{"formula": "InAl5N3P3", "sg": "P3m1", "case": "neutral N self-interstitial, 48 atoms per supercell, pure elements as reference", "xc": "DFT-LDA", "remark": "doubtful: it includes the strain energy of another functional's geometry", "E_form [eV]": -1.80}
{"formula": "V8Ru", "sg": "I4/mmm", "xc": "MACE-MPA-0 (machine-learned potential)", "ΔE_f [eV per atom]": -0.16}
{"formula": "Mg4La2IrRh", "sg": "Amm2", "case": "Ca substitutional on Mg (next to 2 Ir, 5 La, 4 Mg and 1 Rh), 1 out of 12", "xc": "optB88-vdW", "density of states within about 0.4 eV of the Fermi energy [states/eV per atom]": 0.654}
{"formula": "Mg6InAl", "sg": "P4/mmm", "case": "Mn substitutional on Mg (next to 4 In and 8 Mg), 1 out of 24", "xc": "r²SCAN", "density of states within about 0.4 eV of the Fermi energy [states/eV per atom]": 0.402, "spin polarization around the Fermi energy [%]": -3.88, "largest on-site spin moment [μB]": 4.225}
{"formula": "Ra2YOsO6", "sg": "Fm-3m", "xc": "r2SCAN+D3(BJ)-ATM", "remark": "not the ground state", "largest on-site spin moment [μB]": 1.607}
{"formula": "TiRuAgAl", "sg": "I-4m2", "xc": "r²SCAN", "ΔE_f [eV per atom]": -0.29}
{"formula": "Ga2Al3N5", "sg": "R3m", "case": "neutral vacancy on the N sublattice (site 1 of 5), 40 atoms per supercell, pure elements as reference", "xc": "MACE-MPA-0 (machine-learned potential)", "E_form [eV]": 3.59}
{"formula": "Mo3Al2C", "sg": "P4132", "case": "Mn substitutional on Mo, 1 out of 12", "xc": "GGA-PBEsol", "density of states within about 0.4 eV of the Fermi energy [states/eV per atom]": 0.631, "spin polarization around the Fermi energy [%]": 1.55, "total magnetic moment per cell [μB]": 2.588, "largest on-site spin moment [μB]": 2.114}
{"formula": "Hf5Te4", "sg": "I4/m", "case": "W substituting for Hf (13-fold site), 1 in 15", "xc": "r2SCAN+rVV10+SOC", "remark": "doubtful: it includes the strain energy of another functional's geometry", "substitutional energy [eV]": 2.12}
{"formula": "Zr10IrSb5", "sg": "C2", "xc": "BEEF-vdW", "density of states within about 0.4 eV of the Fermi energy [states/eV per atom]": 0.829}
{"formula": "NbMo2Se4Te2", "case": "neutral Te on the Se site (next to 2 Mo and 1 Nb) in a sheet, supercell size: 27 atoms", "xc": "r²SCAN", "thickness t measured between outermost atomic centres [Å]": 3.956, "mean outward NN displacement Δr around the defect [Å]": 0.027, "greatest distance moved by any host atom [Å]": 0.106}
{"formula": "La3Pt9AlB2", "sg": "P-3m1", "case": "Lu substituting for La (6-fold site), 1 in 6", "xc": "r²SCAN", "unit-cell edge length a [Å]": 5.776, "unit-cell parameter c [Å]": 9.259, "lattice volume change on a per-atom basis [%]": -1.508}